First-principles data

| formula | case | theory | remark | result |
|---|---|---|---|---|
| free-standing (-111) slab of monoclinic (P21/c) Hf0.5Zr0.5O2 with 5 cation layers | cations ordered in alternating Hf and Zr planes, 4 HF per surface, in-plane cell area 44 Å² | r2SCAN+rVV10 | not checked against measurements; sensitive to the arrangement of H | average bond length d_avg of O coordinated to 3 metal atoms at the surface with lower E_vac 2.09 Å; average net charge from Bader partitioning for oxygen bonded to 3 cations at the surface with the lower vacuum energy level -1.30 e; average bond length d_avg of O coordinated to 4 metal atoms at the surface with lower E_vac 2.18 Å; average net charge from Bader partitioning for oxygen bonded to 4 cations at the surface with the lower vacuum energy level -1.34 e; average bond length of 1-fold cation-coordinated H2O at the termination with the lower vacuum level 2.31 Å; atoms-in-molecules (AIM) charge averaged over H2O species bonded to 1 cation on the face with the lower-lying vacuum level 0.05 e |
| free-standing (-101) slab of monoclinic (P21/c) ZrO2 with 8 cation layers | peroxo groups on both surfaces from 3 additional O per 35 Å² on each | r2SCAN+rVV10 | not checked against measurements | mean bond length of surface oxygen with 3 cation neighbours 2.10 Å; average q_Bader of surface O bound to 3 cations -1.28 e; mean bond length of peroxide O bound to 1 cation (at the surface) 1.99 Å; mean Bader charge of peroxide O bound to 1 cation (at the surface) -0.54 e; mean bond length of peroxide O bound to 2 cations (at the surface) 2.22 Å; mean Bader charge of peroxide O bound to 2 cations (at the surface) -0.64 e |